Computed values

r2SCAN+rVV10 with HSE06 band edges predicts that the Ir(001)–LaGaO₃(120) interface (remark: the interface didn't stay intact) has a Schottky barrier to the conduction band of 2.67 eV. r2SCAN+rVV10 with HSE06 band edges gives I41md TaAs(103) on F-43m AlAs(110) (remark: this method failed a lab check: a barrier's change between two metals on one substrate) a Schottky barrier to the conduction band of 0.87 eV and a Schottky barrier to the valence band of 1.11 eV.